Calculated properties

At the r²SCAN level, Ru_{i} in monoclinic hafnium oxide (charge 0, atom: Hf with 7 O at 2.13 to 2.26 Å and 1 Ru at 2.46 Å, 2.5 Å from the defect) shows a QTAIM atomic charge of Hf in the ground state of 2.50 e and a change in Hf Bader charge relative to the perfect crystal of -0.15 e.